Calculated properties

With r²SCAN, we obtain for WV2S5Te [Cm] (remark: doubtful: it includes the strain energy of another functional's geometry) a formation energy of -0.86 eV per atom.